First-principles data

According to r2SCAN+rVV10, rhombohedral CdCl<sub>2</sub>(0001) on hexagonal InGaO<sub>3</sub>(10-10), coincidence cell 3 has an interfacial work of separation of 0.277 J/m^2, a shortest interatomic distance across the interface of 3.12 Å and an interface dipole Δ of -0.265 eV.
According to r2SCAN+rVV10, Nb(110) on ThO2(111) (fluorite structure) (remark: this method failed a lab check: a work of adhesion's change between two substrates) has an interfacial work of separation of 1.52 J/m^2, a work of adhesion W<sub>ad</sub> (at most 2γ_metal) of 1.52 J/m^2 and a contact angle of 113 degrees.
According to r2SCAN+rVV10, Fm-3m Th(111) on Fm-3m TiN(100) has an interfacial work of separation of 2.19 J/m^2, a shortest interatomic distance across the interface of 2.52 Å and a contact potential difference (CPD) of 0.818 eV.
According to r2SCAN+rVV10, orthorhombic LaScO<sub>3</sub>(001) on orthorhombic perovskite YScO<sub>3</sub>(001), coincidence cell 2 has an interfacial work of separation of 3.20 J/m^2, a shortest interatomic distance across the interface of 2.08 Å and an interface dipole Δ of -0.133 eV.
At the r2SCAN+rVV10 level, cubic ZnTe(110) on hexagonal Ba<sub>4</sub>Ta<sub>2</sub>O<sub>9</sub>(0001), coincidence cell 2 shows an interfacial work of separation of 0.639 J/m^2, a shortest interatomic distance across the interface of 1.95 Å and an interface dipole Δ of 2.61 eV.
At the r2SCAN+rVV10 level, tetragonal Sn(101) on zircon-type HfSiO<sub>4</sub>(100) (remark: this method failed a lab check: work of separation) shows an interfacial work of separation of 0.678 J/m^2.
At the r2SCAN+rVV10 level, Pnma ScAlO3(100) on R-3 SbI3(10-11) shows an interfacial work of separation of 0.577 J/m^2, a shortest interatomic distance across the interface of 2.10 Å and an interface dipole Δ of -0.562 eV.
According to r2SCAN+rVV10, the BaO(001) (rock salt type)–NiAl(110) interface (remark: this method failed a lab check: a work of adhesion's change between two substrates) has an interfacial work of separation of 0.970 J/m^2, a work of adhesion W<sub>ad</sub> (at most 2γ_metal) of 0.966 J/m^2 and a contact angle of 121 degrees.
According to r2SCAN+rVV10, the ZrO2-terminated BaZrO<sub>3</sub>(001) (cubic perovskite type)–Pd(111) interface (remark: this method failed a lab check: a work of adhesion's change between two substrates) has an interfacial work of separation of 1.37 J/m^2, a work of adhesion W<sub>ad</sub> (at most 2γ_metal) of 1.37 J/m^2 and a contact angle of 106 degrees.
According to r2SCAN+rVV10, monoclinic Y<sub>2</sub>Si<sub>2</sub>O<sub>7</sub>(110) on rhombohedral RbHoS<sub>2</sub>(0001) has an interfacial work of separation of 0.174 J/m^2, a shortest interatomic distance across the interface of 3.00 Å and an interface dipole Δ of 0.430 eV.
At the r2SCAN+rVV10 level, Mo(110) on N-ended TaN(0001) (tungsten carbide structure) shows an interfacial work of separation of 5.81 J/m^2, a work of adhesion W<sub>ad</sub> (at most 2γ_metal) of 5.81 J/m^2, a contact angle of 43.6 degrees and a metal–substrate distance of 1.49 Å.
At the r2SCAN+rVV10 level, cubic CaO(100) on rhombohedral RbLaO<sub>2</sub>(10-14) shows an interfacial work of separation of 0.539 J/m^2, a shortest interatomic distance across the interface of 2.49 Å and an interface dipole Δ of 0.650 eV.
According to r2SCAN+rVV10, NaCl-type LiI(100) on hexagonal CdS(10-10) has an interfacial work of separation of 0.415 J/m^2, a shortest interatomic distance across the interface of 2.36 Å and an interface dipole Δ of -0.616 eV.
According to r2SCAN+rVV10, tetragonal Mo<sub>2</sub>B(101) on cubic GaSb(110) (remark: this method failed a lab check: work of separation) has an interfacial work of separation of 2.67 J/m^2.
According to r2SCAN+rVV10, t-ZrO<sub>2</sub>(001) on orthorhombic CsPbBr<sub>3</sub>(010) has an interfacial work of separation of 0.484 J/m^2, a shortest interatomic distance across the interface of 2.40 Å and an interface dipole Δ of 0.167 eV.
According to r2SCAN+rVV10, normal spinel MgIn<sub>2</sub>S<sub>4</sub>(100) on orthorhombic Bi<sub>2</sub>GeO<sub>5</sub>(100) has an interfacial work of separation of 0.991 J/m^2, a shortest interatomic distance across the interface of 1.94 Å and an interface dipole Δ of 0.231 eV.
At the r2SCAN+rVV10 level, B1 KF(100) on orthorhombic CdP<sub>2</sub>(100), coincidence cell 2 shows an interfacial work of separation of 0.287 J/m^2, a shortest interatomic distance across the interface of 2.35 Å and an interface dipole Δ of -1.83 eV.
According to r2SCAN+rVV10, 2L-PtTe<sub>2</sub> (remark: this method failed a lab check: work of separation) has a work of adhesion of 0.385 J/m^2.
At the r2SCAN+rVV10 level, P-6m2 WC(10-10) on Fm-3m VN(100) shows an interfacial work of separation of 3.87 J/m^2, a shortest interatomic distance across the interface of 2.17 Å and a contact potential difference (CPD) of 1.64 eV.
At the r2SCAN+rVV10 level, CdI2-type PdTe<sub>2</sub>(0001) on ε-ZnO<sub>2</sub>H<sub>2</sub>(001) (remark: this method failed a lab check: work of separation) shows an interfacial work of separation of 0.410 J/m^2.
At the r2SCAN+rVV10 level, orthorhombic CaTiO<sub>3</sub>(001) on tetragonal CuGaS<sub>2</sub>(110), coincidence cell 2 shows an interfacial work of separation of 1.03 J/m^2, a shortest interatomic distance across the interface of 1.89 Å and an interface dipole Δ of -1.35 eV.
According to r2SCAN+rVV10, trigonal CaSb<sub>2</sub>O<sub>6</sub>(11-20) on trigonal SrGeTeO<sub>6</sub>(0001) has an interfacial work of separation of 0.494 J/m^2, a shortest interatomic distance across the interface of 2.58 Å and an interface dipole Δ of 0.424 eV.
At the r2SCAN+rVV10 level, hexagonal NbN(10-11) on hexagonal MgTe(10-10) (remark: this method failed a lab check: work of separation) shows an interfacial work of separation of 1.59 J/m^2.
At the r2SCAN+rVV10 level, orthorhombic LaYO<sub>3</sub>(100) on tetragonal CuInSe<sub>2</sub>(110) shows an interfacial work of separation of 1.14 J/m^2, a shortest interatomic distance across the interface of 1.96 Å and an interface dipole Δ of -0.906 eV.